Computed values

[r²SCAN-D4//ωB97X-D3(BJ)] gas-phase electron-impact dissociative ionization TiF + e⁻ → Ti⁺ + F + 2e⁻ (remark: not checked against measurements): thermochemical threshold energy at 0 K = 12.68 eV
[GGA-PBEsol] AlN (wurtzite), Li content 2.08% and Si content 4.17% of cation sites, zero pressure, one Al45Si2LiN48 SQS (remark: not checked against measurements): lattice constant a = 3.109 Å, lattice constant c = 4.974 Å
[scalar-relativistic ωB97M-V] single gas-phase pair of neutral Mo and Hg atoms, lowest electronic state found, unrestricted calculation (remark: unlike r2SCAN's): net number of unpaired spins (0.9 Å apart) = 2, net number of unpaired spins (1.3 Å apart) = 2, net number of unpaired spins (1.4 Å apart) = 2, net number of unpaired spins (1.8 Å apart) = 4
[rev-vdW-DF2] free-standing 2H-phase MoS2 monolayer with one S atom replaced by CO (remark: not checked against measurements): formation energy when neutral (from graphite, O2 gas and α-S) = 1.11 eV
[GGA-PBEsol] polar Pca2₁ Hf0.5Zr0.5O2 containing Sm on 12.5% of cation sites together with compensating O-site vacancies on 3.12% of O sites, cell and ions relaxed to zero stress, single Hf14Zr14Sm4O62 SQS cell, single-domain state, 1 along the long axis, 3 along P measured from the fluorite phase (remark: not checked against measurements; the polar phase is strongly distorted): elastic constant C11 = 318 GPa, elastic constant C22 = 393 GPa, elastic constant C33 = 370 GPa, elastic constant C23 = 136 GPa, elastic constant C13 = 96 GPa, elastic constant C12 = 126 GPa
[GGA-PBEsol] polar Pca2₁ HfO2 containing Al on 18.8% of cation sites together with compensating O-site vacancies on 4.69% of O sites, zero pressure, one Hf26Al6O61 SQS (remark: not checked against measurements; the polar phase is strongly distorted; uncertain, as one strain is very soft): Hill bulk modulus = 155 GPa, Hill shear modulus = 58 GPa
[ωB97X-D3(BJ)] gaseous RuH2Cl⁺, quintet, rearranged, cation of: chlorodihydridoruthenium (remark: a ground state's spin is unsure): Hirshfeld charge on the Ru atom = 0.83 e, Hirshfeld charge on each H atom = 0.09 e, Hirshfeld charge on the Cl atom = -0.01 e, Hirshfeld spin population on the Ru atom = 3.44, Hirshfeld spin population on each H atom = 0.03, Hirshfeld spin population on the Cl atom = 0.50
[r²SCAN-D4/SMD//B3LYP-D4] breaking of the silicon-silicon bond in SiH2(OH)-SiH2SiH3 (a molecular model of silicon) by the OH⁻ ion in water, plus 3 explicit H2O, etchant conc. 1 M, proceeding associatively (remark: this method missed its lab check; in ωB97M-V/SMD it lies below a neighboring minimum, so is no barrier from that side): Gibbs energy of the second transition state relative to the separated reactants (Si-Si breaks, 25 °C) = 16.7 kJ/mol
[ωB97M-V//ωB97X-D3(BJ)] Ru(NH3)⁺ + CO + 2e⁻ channel in electron ionization of gas-phase Ru(CO)(NH3) (remark: not checked against measurements; unsure, as CCSD(T) disagrees): thermochemical threshold energy at 0 K = 8.07 eV
[r²SCAN-D4//ωB97X-D3(BJ)] gas-phase dissociative ionization e⁻ + SnMe2(tBu) → SnMe(tBu) + CH3⁺ + 2 e⁻ (remark: not checked against measurements): thermochemical threshold energy at 0 K = 11.85 eV
[r²SCAN + Landauer transport] Ni substituting for Al at the Σ5 (310)[001] symmetric tilt grain boundary in CsCl-type NiAl, 3.86 solute atoms per nm² (remark: this method missed its lab check on pure metals' clean boundaries; may not be converged): specific resistance added to the clean boundary's = 0.022 fΩ m², specific resistance = 0.597 fΩ m², mean electron reflection probability = 37.4 %, Landauer conductance per area = 0.6265 ×10¹⁵ S/m²
[B3LYP-D4/C-PCM] third intermediate in the aqueous cleavage of the Si-N bond of SiF2-NH in the ring SiF2NH(SiH2NH)2 (a cluster model of silicon nitride) by water, 3 further explicit waters, in pure water, associative path; at this point: adduct: Si-N distance (bond to the leaving group) = 2.019 Å, Si-O distance (new bond) = 1.658 Å, angle between the new bond and the bond to the leaving group = 85 degrees